- Pt5Zn3 (Cmmm), Hg_{Zn} defect (next to 8 Pt and 4 Zn), x_Hg = 16.7%: WC density of states N(E) averaged over approximately EF ± 0.4 eV 0.554 states/eV per atom
- ZrFeNiSi2 (I-4m2), V_{Fe}^0 defect, simulation box of 25 atoms: r²SCAN+SOC density of states N(E) averaged over approximately EF ± 0.4 eV 0.495 states/eV per atom